compound; space group; system; theory; remark; result
ScS₂; C2/m, #12; -; WC; -; average volume per atom 19 Å³ per atom
PdLaAs; P6̄m2, #187; -; r²SCAN; -; "ρ_calc 7.872 g/cm3; mean nearest-neighbor separation 2.768 angstrom; lattice constant a 4.381 angstrom; lattice parameter c 4.065 angstrom; average distance from the La site to its 12 nearest neighbors 3.245 angstrom"
Au3Al; I4/mmm; -; r2SCAN-L; -; "D(E) averaged from about 0.2 eV below to about 0.2 eV above E_F 0.317 states/eV per atom; mean Fermi velocity ⟨v_F⟩ 10.38 10⁵ m/s"
C₆H₁₈Cr₂N₁₂; R3̄, #148; external pressure of 2 GPa; PBEsol+SOC; -; "largest local magnetic moment (spin contribution) 2.900 Bohr magnetons; maximum on-site orbital magnetic moment (absolute value) 0.024 Bohr magnetons"
C₈H₈N₁₈O₈; P1̄, #2; +2% isotropic strain within the (001) plane; r2SCAN+D3(BJ); -; "hole effective mass (harmonic mean over directions) 5.228 m_e; E_strain 0.855 meV atom⁻¹; direction-averaged in-plane stress σ_ip (positive for tension) 0.653 GPa"
MoV₂SrO₈; C2/m, #12; -2.25% isotropic strain within the (010) plane; MACE-MPA-0 (machine-learned potential); -; average volume per atom 15 Å³ per atom
ScSb₃Se₄Te₂; -; 2D sheet, uniaxial strain of +1% in the sheet plane, transverse to the shortest primitive vector; LDA; doubtful; electron affinity (EA) 5.0 eV
Hf₃Ge₂; P4/mbm, #127; external pressure of 10 GPa; LDA; -; D(E) averaged from about 0.2 eV below to about 0.2 eV above E_F 0.678 states/eV per atom